Calculated properties

compound; space group; case; method; remark; result
TiN(001)/amorphous HfO₂/TiN(001) with an excess of 5.2 O atoms nm⁻²; -; "Ti atom (bonded to 5 N at 1.96 to 2.13 Å and 1 O at 2.24 Å; bonded to the added O; 2.0 Å into the electrode from the electrode's outer plane) at O on N's site (4.3 Å into the electrode from the electrode's outer plane) in a stack"; LAK ΔSCF on r2SCAN geometries; "atoms' shifts narrowly missed their lab check; one small model of the interface; the stack has a lower, rebuilt form"; defect-induced shift in the Ti 2p binding energy of the same atom 0.16 eV
anatase (TiO₂); -; zinc substitutional on titanium (Zn_Ti), charge -2, atom: Ti with 6 O at 1.86 to 2.03 Å, 3.0 Å from the defect; PBEsol ΔSCF on r2SCAN geometries; such values missed their lab check, which had only other elements; Ti 2p core-level binding energy shift from the defect-free crystal -0.31 eV
TiN(001)/m-ZrO₂(010)/TiN(001) stack with 5.5 extra O atoms per nm²; -; "Ti atom (bonded to 1 O at 1.76 Å and 5 N at 2.04 to 2.31 Å; bonded to the added O; in the electrode's outer plane) at interstitial O (1.8 Å into the monoclinic ZrO2(010) from the electrode's outer plane) in a stack"; LAK ΔSCF on r2SCAN geometries; "atoms' shifts narrowly missed their lab check; one small model of the interface; includes a wider rearrangement of the stack"; defect-induced shift in the Ti 2p binding energy of the same atom -0.14 eV
antiferrodistortive SrTiO₃; -; fluorine substitutional on oxygen (F_O), charge +1, on the O site with 2 Ti at 1.96 Å and 4 Sr at 2.67 to 2.85 Å, atom: Ti with 5 O at 1.81 to 1.98 Å and 1 F at 2.11 Å, 2.1 Å from the defect; HSE06 ΔSCF on r2SCAN geometries; such values missed their lab check, which had only other elements; Ti 2p core-level binding energy shift from the defect-free crystal -0.06 eV
monoclinic HfO₂(001) slab confined between the (001) faces of two Ti₃AlC electrodes; -; "Ti atom (bonded to 2 O at 2.11 to 2.48 Å and 3 Al at 2.75 to 3.00 Å; bonded to the added O; in the electrode's outer plane) at O on C's site (2.1 Å into the electrode from the electrode's outer plane) in a stack"; LAK ΔSCF on r2SCAN geometries; "atoms' shifts narrowly missed their lab check; one small model of the interface; the stack's own moments are left out"; defect-induced shift in the Ti 2p binding energy of the same atom -0.23 eV
amorphous Al2O3 between TiN(001) electrodes with 5.2 more O per nm²; -; "Ti atom (bonded to 5 N at 2.05 to 2.16 Å; 2.2 Å from the defect's centre; 4.3 Å into the electrode from the electrode's outer plane) at an N vacancy (4.3 Å into the electrode from the electrode's outer plane) in a stack"; PBEsol ΔSCF on r2SCAN geometries; "atoms' shifts narrowly missed their lab check; one small model of the interface; the stack has a lower, rebuilt form"; "defect-induced shift in the Ti 2p binding energy of the same atom -0.31 eV; Ti 2p chemical shift due to initial-state effects, relative to the same atom in the defect-free system -0.33 eV; final-state relaxation contribution to the Ti 2p BE shift vs. the same atom with no defect 0.02 eV"
TiN(111)/o-Hf₀.₅Zr₀.₅O₂/TiN(111) capacitor with 5.6 excess O atoms/nm²; -; "Ti atom (bonded to 1 O at 2.00 Å and 6 N at 2.12 to 2.23 Å; bonded to the added O; 2.5 Å into the electrode from the electrode's outer plane that the polarization points away from) at interstitial O (2.6 Å into the electrode from the electrode's outer plane that the polarization points towards) in a stack"; LAK ΔSCF on r2SCAN geometries; "atoms' shifts narrowly missed their lab check; one small model of the interface; the oxide has a head-to-head domain wall"; defect-induced shift in the Ti 2p binding energy of the same atom 0.35 eV
beta-Si₃N₄; P6₃/m; titanium substitutional on silicon neighboring hydrogen at an interstitial site (Ti_Si–Hᵢ), charge +1, atom: Ti with 4 N at 1.85 to 2.00 Å and 1 H at 2.27 Å, part of the defect; PBEsol ΔSCF on r2SCAN geometries; "such values missed their lab check, which had only other elements; less sure, as charge may have moved towards the hole"; Ti 2p binding energy minus that of titanium substituting for silicon in charge state 0 0.69 eV
pair of (001) TiN electrodes separated by amorphous HfO₂ and amorphous SiO₂ (stack enriched in O by 1.7 atoms/nm²); -; "Ti atom (bonded to 6 N at 1.88 to 2.41 Å; bonded to the added N; 0.3 Å outside the electrode's outer plane against the amorphous HfO2) at interstitial N (2.1 Å into the amorphous HfO2 from the electrode's outer plane) in a stack"; r2SCAN ΔSCF; "atoms' shifts narrowly missed their lab check; one small model of the interface; includes a wider rearrangement of the stack"; defect-induced shift in the Ti 2p binding energy of the same atom 0.68 eV
2H-AlN; -; titanium substitutional on aluminum neighboring hydrogen at an interstitial site (Ti_Al–Hᵢ), charge 0, atom: Ti with 1 H at 1.72 Å and 4 N at 1.94 to 2.05 Å, part of the defect; HSE06 ΔSCF on r2SCAN geometries; such values missed their lab check, which had only other elements; Ti 2p binding energy minus that of titanium substituting for aluminum in charge state +1 -0.89 eV
monoclinic HfO₂; P2₁/c; titanium at an interstitial site (Tiᵢ), charge +2, atom: Ti with 6 O at 1.93 to 2.50 Å and 2 Hf at 2.53 Å, part of the defect; r2SCAN ΔSCF; "such values missed their lab check, which had only other elements; the ground state's spin is unsure"; "Ti 2p binding energy minus that of titanium substituting for hafnium in charge state 0 -2.71 eV; initial-state component of the Ti 2p XPS chemical shift, referenced to titanium substituting for hafnium in the 0 charge state -2.88 eV; core-hole screening contribution to the Ti 2p binding-energy shift with respect to substitutional Ti_Hf with charge 0 0.17 eV"